Calculations on NaBiS2 in I41/amd with HSE06+D3 yield a formation energy of -0.86 eV per atom.

Calculations on CeIrPtB in P3212, No. 153 with DFT (PBE) yield a bulk elastic modulus of 164 GPa.

With DFT (PBE), we obtain for Eu3Pt7B2 in R-3m, No. 166 a maximum atomic magnetic moment μ_max of 6.74 μB, a μ_0M_s of 1.16 T, an absolute spin polarisation at the Fermi level of 70 % and a lowest energy among non-FM spin configurations, referenced to FM of 9 meV per magnetic atom.

With r2SCAN meta-GGA, we obtain for AlRuO4 in P-421m, No. 113 a formation energy of -1.99 eV per atom.

Calculations on FeCo5Si2 in P4/mmm, No. 123 with r2SCAN meta-GGA yield a maximum atomic magnetic moment μ_max of 2.99 μB, a μ_0M_s of 1.32 T, an absolute spin polarisation at the Fermi level of 17 % and a lowest energy among non-FM spin configurations, referenced to FM of 81 meV per magnetic atom.

With PBEsol, harmonic, we obtain for Tl2CdF4 in I4/mmm a minimum PBEsol ω_opt at Γ (< 0 if imaginary) of 36 1/cm, a PBEsol maximum zone-center phonon frequency without the nonanalytic term of 367 1/cm, a min ωph(q) over cell-doubling q (PBEsol, < 0 if imaginary) of 23 1/cm, a largest imaginary phonon frequency from PBEsol (shown as negative, 0 if none) of 0 1/cm, a maximum phonon frequency (PBEsol) of 367 1/cm and an average phonon frequency (PBEsol) of 165 1/cm.

Calculations on KAg2TaSe4 in Ama2, No. 40 with r2SCAN+rVV10 yield a formation energy of -0.73 eV per atom.

With r2SCAN meta-GGA, we obtain for UOs2Be2 in I4/mmm, No. 139 a calculated density of 13.98 g/cm^3, a decomposition energy (negative if stable) of 304 meV/atom, a cohesion energy of 5.84 eV per atom and an electronic density of states at the Fermi level N(EF) of 0.53 per eV per atom.

Calculations on Ba2GeSe4 in P21/m, No. 11 with DFT (PBE) yield a calculated density of 4.94 g/cm^3, a decomposition energy (negative if stable) of 37 meV/atom and a cohesion energy of 3.91 eV per atom.

With r2SCAN meta-GGA, we obtain for HfZr2 in P-62m a mean atomic volume of 23.1 Å³ per atom.

With r2SCAN meta-GGA, we obtain for Ba5Zn5Tl in P-6m2, No. 187 a calculated density of 5.77 g/cm^3, a decomposition energy (negative if stable) of -3 meV/atom, a cohesion energy of 2.05 eV per atom and an electronic density of states at the Fermi level N(EF) of 0.69 per eV per atom.

Calculations on Fe4SiP3 in Pm with r2SCAN meta-GGA yield a shear modulus μ of 137 GPa and a Young's modulus of 327 GPa.

With r2SCAN meta-GGA, we obtain for EuNbO4 (europium orthoniobate) in I41/amd, No. 141 a formation energy of -3.03 eV per atom.

Calculations on BaTa2N4 in Cmcm, No. 63 with r2SCAN meta-GGA yield a mean atomic volume of 13.3 Å³ per atom.

With r2SCAN+rVV10, we obtain for RuOCl2·2H2O in C2/m, No. 12 a formation energy of -1.04 eV per atom.

With r2SCAN+rVV10, we obtain for K2PdBr5 in P4/mmm an electronic density of states at the Fermi level N(EF) of 0.172 per eV per atom.

With r2SCAN meta-GGA, we obtain for KPdCl3 in Cmcm a calculated density of 3.57 g/cm^3, a decomposition energy (negative if stable) of 60 meV/atom and a cohesion energy of 3.05 eV per atom.

With r2SCAN meta-GGA, we obtain for Ta3Cr3BeP2 in P-62m, No. 189 a maximum atomic magnetic moment μ_max of 0.67 μB, a μ_0M_s of 0.16 T, an absolute spin polarisation at the Fermi level of 52 % and a lowest energy among non-FM spin configurations, referenced to FM of 5 meV per magnetic atom.

Calculations on BaLaCrTiO6 in F-43m, No. 216 with a test of r2SCAN+U's magnetic order (no splitting calculated) yield an average altermagnetic splitting ⟨ΔE⟩ from HSE06 of 0.000 eV.

Calculations on FeGa3O6 in Cm with r2SCAN meta-GGA yield a formation energy of -1.90 eV per atom.

Calculations on FeRhO2(OH)2 in P21/c, No. 14 with r2SCAN meta-GGA yield a bulk elastic modulus of 194 GPa.

Calculations on Mn7Ni2Bi8 in P-3m1, No. 164 with r2SCAN+rVV10 yield a mean atomic volume of 22.3 Å³ per atom.

With r2SCAN meta-GGA, we obtain for MnInAlTe4 in I-4 a mean atomic volume of 34.1 Å³ per atom.

With DFT (PBE), we obtain for carrollite (copper cobalt sulfide) a formation energy of -0.43 eV per atom.

Calculations on RuOsP8 in P21, No. 4 with r2SCAN meta-GGA yield a net spin moment of 0.00 Bohr magnetons per atom.

Calculations on MgPd2 in Pnma, No. 62 with r2SCAN meta-GGA yield a −ΔE_rxn for O2 uptake of 8.85 eV per molecule and a first-step gravimetric O2 capacity of 2.2 %.

Calculations on LiBeCr4O8 in F-43m, No. 216 with r2SCAN+U yield a mean atomic volume of 9.3 Å³ per atom.

Calculations on Sr2MgGe2O7 in P-421m with r2SCAN meta-GGA yield a calculated density of 4.27 g/cm^3, a decomposition energy (negative if stable) of -10 meV/atom and a cohesion energy of 5.36 eV per atom.

Calculations on V2O3 (vanadium trioxide) in P21/m, No. 11 with r2SCAN+U yield a net spin moment of 0.00 Bohr magnetons per atom.

Calculations on Ca4LaRu in C2/c, No. 15 with r2SCAN meta-GGA yield a net spin moment of 0.00 Bohr magnetons per atom.

Calculations on Mg(OH)2·H2O in C2, No. 5 with r2SCAN+D3 yield a decomposition energy (negative if stable) of 28 meV/atom.

With HSEsol, we obtain for Cs2ZrO3 (caesium zirconate) in Cmcm, No. 63 a formation energy of -2.57 eV per atom.